## As4CdIn6Se4 (#216)
r²SCAN+rVV10 results
shear elastic modulus: 21 GPa
Young's modulus (Y): 55 GPa

## Cs2SnTe3 (#14)
r²SCAN+rVV10 results
shear elastic modulus: 5 GPa
Young's modulus (Y): 13 GPa

## HfIr4Sb3SnTi3 (#215)
r²SCAN results
shear elastic modulus: 55 GPa
Young's modulus (Y): 149 GPa

## Ge4PSbTe4 (#160)
r²SCAN results
shear elastic modulus: 22 GPa
Young's modulus (Y): 54 GPa

## La2MgS2Si2 (#166)
PBEsol results
shear elastic modulus: 37 GPa
Young's modulus (Y): 96 GPa

## BaIn2La5 (#123)
PBEsol results
shear elastic modulus: 20 GPa
Young's modulus (Y): 51 GPa

## As2Sb5Ta10Te (#6)
r²SCAN+rVV10 results
shear elastic modulus: 68 GPa
Young's modulus (Y): 171 GPa

## As2STe2 (#166)
r²SCAN+D4 results
shear elastic modulus: 22 GPa
Young's modulus (Y): 54 GPa

## lanthanum oxytelluride (#139)
r²SCAN+rVV10 results
shear elastic modulus: 38 GPa
Young's modulus (Y): 98 GPa

## Be15LiPd2 (#156)
r²SCAN results
shear elastic modulus: 141 GPa
Young's modulus (Y): 310 GPa

## cubic BaNbO3
r²SCAN results
shear elastic modulus: 99 GPa
Young's modulus (Y): 253 GPa

## ordered Sb2Se2.5S0.5 (#166)
r²SCAN+rVV10 results
shear elastic modulus: 23 GPa
Young's modulus (Y): 56 GPa

## nickel metavanadate (#15)
r²SCAN+U results
shear elastic modulus: 36 GPa
Young's modulus (Y): 92 GPa

## Co2SeSnTi2 (#115)
r²SCAN results
shear elastic modulus: 80 GPa
Young's modulus (Y): 205 GPa

## Nb2O9V4 (#158)
r²SCAN+U results
shear elastic modulus: 79 GPa
Young's modulus (Y): 205 GPa

## Ba2BiHfO6 (#225)
r²SCAN results
shear elastic modulus: 80 GPa
Young's modulus (Y): 201 GPa